Simulation summary

Task: estimate the DFT-r2SCAN result for Ta substituting for W at the (114)[1-10] symmetric tilt grain boundary in C11b WSi2 (substituting on the most open W site, one solute atom per 0.82 nm²) (remark: not checked against measurements).
Answer: impurity segregation energy with respect to a substitutional lattice site in bulk WSi$_2$ (negative if bound) -0.16 eV

Task: estimate the RPBE result for substitutional Cu on Si sites at the WSi$_2$(110)/TiN(111) interface (tetragonal WSi$_2$, Ti-terminated TiN) (solute coverage 1 atom per 0.71 nm², 4:9 coincidence cell, 0.2° rotation, TiN strained 1.2% and 0.4%) (remark: not checked against measurements; an idealized interface, with no sites tried inside the TiN).
Answer: impurity segregation energy at the most favourable site with respect to a substitutional lattice site in bulk WSi$_2$ (negative = exothermic) -0.02 eV